DFT results

InAl₇N₅AsP₂ (#6), under uniaxial strain of +2% in the [010] direction, other dimensions fixed by r2SCAN -> lowest optical phonon at the zone centre (negative if imaginary) 82.57 cm⁻¹
BaSrHgSb₂ (#36) by PBEsol+D3(BJ) -> lowest optical phonon at the zone centre (negative if imaginary) 34.06 cm⁻¹
KAgMgS₂ (#13) by SevenNet-l3i5 (machine-learned potential) -> lowest optical phonon at the zone centre (negative if imaginary) 39.74 cm⁻¹
Y2NiZn (P4/mmm), on the lattice of Y2AuZn by MACE-MPA-0 (machine-learned potential) -> lowest optical phonon at the zone centre (negative if imaginary) 61.25 cm⁻¹
Sn₂SSeTe₂ (#6) by rVV10 (remark: doubtful: it relaxed to a cell whose proportions differ from the given one's by over 8%) -> lowest optical phonon at the zone centre (negative if imaginary) 46.12 cm⁻¹
Ir₂CoCuAl₄ (#21) by PET-OMat-S (machine-learned potential) -> lowest optical phonon at the zone centre (negative if imaginary) 95.12 cm⁻¹
Cs₃KRb₂Au₃Br₃ (#8) by r2SCAN -> lowest optical phonon at the zone centre (negative if imaginary) 30.00 cm⁻¹, mean electronic relative permittivity 3.007, long-wavelength refractive index (mean over directions) 1.734
LaBrI2 (Cmcm), +1.5% biaxial strain in the (010) plane by HSE06+D3 -> lowest optical phonon at the zone centre (negative if imaginary) 44.37 cm⁻¹